Simulation summary

A freestanding sheet of Ge2SnF8 [C2/m, #12] (layer count 1) was studied in r2SCAN+rVV10, where its harmonic average of the effective mass of holes over crystal directions equals 2.551 mₑ.